Computed values

[AM05] IrRh2Si2 [C2/m, monoclinic] (remark: doubtful: it includes the strain energy of another functional's geometry): alloy formation enthalpy from the P-3m1 parent compounds Ir3Si2 and Rh3Si2 = 8.462 meV atom⁻¹